| Compound | Symmetry | Method | Theoretical minimum direct band gap [eV] | Theoretical band-gap energy (incl. SOC) [eV] |
|---|---|---|---|---|
| SnSr3S | No. 62 | hybrid DFT (HSE06) | 1.18 | 1.10 |